First-principles data

PET-OMat-S (machine-learned potential) gives Zn₆S₃Se₂Te in P4̄m2 a C44 of 37.36 GPa, a Poisson's ratio (Hill) of 0.291, a v_L (polycrystal) of 4.533 km s⁻¹, a v_t (polycrystal) of 2.460 km s⁻¹ and a Debye temperature Θ_D from the average sound velocity of 288.3 K.
Stillinger-Weber (force field) predicts that ordered CdSe₀.₈Te₀.₂ in R3m has a C44 of 25.96 GPa, a Poisson's ratio (Hill) of 0.268, a v_L (polycrystal) of 3.876 km s⁻¹, a v_t (polycrystal) of 2.183 km s⁻¹ and a Debye temperature Θ_D from the average sound velocity of 235.7 K.
DFT (PBEsol) gives NbMn in Pm3̄m a C44 of 66.47 GPa, a Poisson's ratio (Hill) of 0.324, a v_L (polycrystal) of 6.433 km s⁻¹, a v_t (polycrystal) of 3.280 km s⁻¹ and a Debye temperature Θ_D from the average sound velocity of 455.4 K.
PET-OMAD-S (machine-learned potential) predicts that AgGaO₂ in I4̄2d (remark: doubtful: the cell is unstable against strain in DFT) has a C44 of 15.62 GPa, a Poisson's ratio (Hill) of 0.425, a v_L (polycrystal) of 4.569 km s⁻¹, a v_t (polycrystal) of 1.652 km s⁻¹ and a Debye temperature Θ_D from the average sound velocity of 235.2 K.
MACE-MPA-0 (machine-learned potential) gives Lu₂TeH₄ in R3̄m a C44 of 49.23 GPa, a Poisson's ratio (Hill) of 0.216, a v_L (polycrystal) of 4.088 km s⁻¹, a v_t (polycrystal) of 2.460 km s⁻¹ and a Debye temperature Θ_D from the average sound velocity of 348.8 K.
MACE-MPA-0 (machine-learned potential) predicts that BaLaCu2Sn2 in P-3m1 has a C44 of 24.88 GPa, a Poisson's ratio (Hill) of 0.259, a v_L (polycrystal) of 3.482 km s⁻¹, a v_t (polycrystal) of 1.986 km s⁻¹ and a Debye temperature Θ_D from the average sound velocity of 217.8 K.
PET-OMat-S (machine-learned potential) predicts that Y4SiGeS2 in I-4m2 has a C44 of 33.73 GPa, a Poisson's ratio (Hill) of 0.228, a v_L (polycrystal) of 5.425 km s⁻¹, a v_t (polycrystal) of 3.219 km s⁻¹ and a Debye temperature Θ_D from the average sound velocity of 371.9 K.
PET-OMat-S (machine-learned potential) gives NbNi₂Al₃ in P4/mmm a C44 of 114.4 GPa, a Poisson's ratio (Hill) of 0.276, a v_L (polycrystal) of 6.675 km s⁻¹, a v_t (polycrystal) of 3.710 km s⁻¹ and a Debye temperature Θ_D from the average sound velocity of 515.5 K.
HSE06 hybrid DFT predicts that CuIn₃As₂S₂ in P4̄m2 has a C44 of 36.58 GPa, a Poisson's ratio (Hill) of 0.304, a v_L (polycrystal) of 4.365 km s⁻¹, a v_t (polycrystal) of 2.315 km s⁻¹ and a Debye temperature Θ_D from the average sound velocity of 263.8 K.
PET-OMat-S (machine-learned potential) gives Hf₃VC₄ in I4/mmm a C44 of 162.0 GPa, a Poisson's ratio (Hill) of 0.206, a v_L (polycrystal) of 6.534 km s⁻¹, a v_t (polycrystal) of 3.975 km s⁻¹ and a Debye temperature Θ_D from the average sound velocity of 575.5 K.
DFT-LDA predicts that MgPtIn in F4̄3m has a C44 of 24.02 GPa, a Poisson's ratio (Hill) of 0.385, a v_L (polycrystal) of 3.815 km s⁻¹, a v_t (polycrystal) of 1.651 km s⁻¹ and a Debye temperature Θ_D from the average sound velocity of 204.2 K.
PET-OMat-S (machine-learned potential) predicts that Cu₂ZnI₄ in P4̄2m has a C44 of 17.83 GPa, a Poisson's ratio (Hill) of 0.278, a v_L (polycrystal) of 2.758 km s⁻¹, a v_t (polycrystal) of 1.530 km s⁻¹ and a Debye temperature Θ_D from the average sound velocity of 159.9 K.
PET-OMat-S (machine-learned potential) predicts that ZnAlPS in R3m has a C44 of 37.01 GPa, a Poisson's ratio (Hill) of 0.265, a v_L (polycrystal) of 6.404 km s⁻¹, a v_t (polycrystal) of 3.621 km s⁻¹ and a Debye temperature Θ_D from the average sound velocity of 437.9 K.
SevenNet-0 (machine-learned potential) predicts that BaRh₂Zn₃ in P6/mmm (remark: doubtful: it relaxed to a cell whose proportions differ from the given one's by over 8%) has a C44 of 38.78 GPa, a Poisson's ratio (Hill) of 0.366, a v_L (polycrystal) of 4.020 km s⁻¹, a v_t (polycrystal) of 1.847 km s⁻¹ and a Debye temperature Θ_D from the average sound velocity of 229.7 K.
MACE-MPA-0 (machine-learned potential) gives BaCuAlSi2 in I-4m2 a C44 of 55.29 GPa, a Poisson's ratio (Hill) of 0.223, a v_L (polycrystal) of 4.933 km s⁻¹, a v_t (polycrystal) of 2.944 km s⁻¹ and a Debye temperature Θ_D from the average sound velocity of 356.5 K.
DFT (PBEsol) predicts that PbCd₂SSe₂ in P3̄m1 has a C44 of 33.98 GPa, a Poisson's ratio (Hill) of 0.320, a v_L (polycrystal) of 3.781 km s⁻¹, a v_t (polycrystal) of 1.946 km s⁻¹ and a Debye temperature Θ_D from the average sound velocity of 227.0 K.
SevenNet-0 (machine-learned potential) predicts that MgInBr₂Cl in P4/mmm has a C44 of 9.70 GPa, a Poisson's ratio (Hill) of 0.325, a v_L (polycrystal) of 3.353 km s⁻¹, a v_t (polycrystal) of 1.706 km s⁻¹ and a Debye temperature Θ_D from the average sound velocity of 186.1 K.
PET-OMAD-S (machine-learned potential) gives K₃AuS₂ in R3̄c a C44 of 10.12 GPa, a highest phonon frequency at q = 0 for the cell used in the calculation of 344.7 cm⁻¹, a Poisson's ratio (Hill) of 0.303, a v_L (polycrystal) of 3.153 km s⁻¹, a v_t (polycrystal) of 1.675 km s⁻¹ and a Debye temperature Θ_D from the average sound velocity of 177.7 K.
DFT (PBEsol) predicts that MgCuP in F4̄3m has a C44 of 41.08 GPa, a Poisson's ratio (Hill) of 0.299, a v_L (polycrystal) of 5.903 km s⁻¹, a v_t (polycrystal) of 3.159 km s⁻¹ and a Debye temperature Θ_D from the average sound velocity of 416.7 K.
SevenNet-l3i5 (machine-learned potential) predicts that SrPdMg in P6̄m2 has a C44 of 15.62 GPa, a Poisson's ratio (Hill) of 0.381, a v_L (polycrystal) of 3.375 km s⁻¹, a v_t (polycrystal) of 1.481 km s⁻¹ and a Debye temperature Θ_D from the average sound velocity of 165.2 K.
GFN1-xTB (tight binding) predicts that Al4PAs3 in I-42m has a C44 of 41.78 GPa, a Poisson's ratio (Hill) of 0.304, an empirical Vickers hardness estimate of 4.636 GPa, a v_L (polycrystal) of 5.585 km s⁻¹, a v_t (polycrystal) of 2.961 km s⁻¹ and a Debye temperature Θ_D from the average sound velocity of 354.0 K.
PET-MAD-S 1.6 (machine-learned potential) predicts that Ge2Sn3 in R3m has a C44 of 19.11 GPa, a Poisson's ratio (Hill) of 0.306, an empirical Vickers hardness estimate of 3.184 GPa, a v_L (polycrystal) of 3.709 km s⁻¹, a v_t (polycrystal) of 1.962 km s⁻¹ and a Debye temperature Θ_D from the average sound velocity of 209.2 K.
SevenNet-l3i5+D3(BJ) (machine-learned potential) predicts that LiZnNO₄ in I4̄ has a C44 of 30.51 GPa, a Poisson's ratio (Hill) of 0.339, a v_L (polycrystal) of 5.723 km s⁻¹, a v_t (polycrystal) of 2.827 km s⁻¹ and a Debye temperature Θ_D from the average sound velocity of 428.6 K.
MACE-MPA-0 (machine-learned potential) gives CsKIn₂Cl₆ in R3 a C44 of 7.70 GPa, a highest phonon frequency at q = 0 for the cell used in the calculation of 260.0 cm⁻¹, a Poisson's ratio (Hill) of 0.335, a v_L (polycrystal) of 2.840 km s⁻¹, a v_t (polycrystal) of 1.415 km s⁻¹ and a Debye temperature Θ_D from the average sound velocity of 146.1 K.